First-principles data

## Al3GaIn2N6 (space group Cm), (001)-plane biaxial strain: +0.75%
DFT-PBE results
m_e*: 0.18 m₀

## O6PbSrTi2 (space group P-6m2)
LAK results
m_e*: 0.97 m₀

## N11Na3V6 (space group P4bm), (100)-plane biaxial strain: +1.2%
r2SCAN+D3(BJ) results
m_e*: 1.63 m₀

## InS, isolated sheet
rSCAN results
m_e*: 0.38 m₀

## ordered Sn0.2Si0.8C (space group R3m), +1.5% axial strain in the [11-20] direction
DFT (LDA) results
m_e*: 0.36 m₀

## Al2BiLaO6 (space group P4_2/mcm), 8 GPa
DFT (r2SCAN) results
m_e*: 0.48 m₀

## GeSi2 (space group Imma), at 1.5 GPa
DFT (LDA) results
remark: doubtful
m_e*: 0.33 m₀

## HfSnSi2O8 (space group P2), +2% biaxial strain in the (010) plane, other dimensions held
DFT-PBE results
m_e*: 0.44 m₀